[rev-vdW-DF2] MoP(PF3)2* dissociation to Mo(PF3)2* and P* on the Mo/N termination of β-Mo2N(001) (remark: this method puts whole depositions too far uphill): surface reaction energy ΔE, each adsorbate in its own cell = -0.29 eV
[optB88-vdW//rev-vdW-DF2] surface reaction ScBr3* + H* → ScBr2* + HBr* on ScSi(010) (setting c < a < b) with a mixed Sc/Si surface termination (remark: this method puts whole depositions too far uphill): surface reaction energy ΔE, each adsorbate in its own cell = 3.23 eV
[RPBE//rev-vdW-DF2] surface reaction between Al(CH3)3Cl* and Rh(PF3)2* giving Rh(CH3)(PF3)2* and Al(CH3)2Cl* on rhodium (100) (remark: this method puts whole depositions too far uphill; a ligand is bound by another atom than usual; a bond is so stretched that an adsorbate may be little more than its pieces): surface reaction energy ΔE, each adsorbate in its own cell = -0.98 eV
[rev-vdW-DF2] reaction Hf(NH2)CpCl* → HfCpCl* + NH2* on Hf/N-terminated HfN(100) (remark: this method puts whole depositions too far uphill): surface reaction energy ΔE, each adsorbate in its own cell = 0.59 eV